DFT results

Within PET-MAD-S 1.6 (machine-learned potential), Ba2Te2SeS3 (space group Amm2) is found to have an energy of mixing from BaTeSe2 and BaTeS2 in the P4mm structure of 6.008 meV/atom.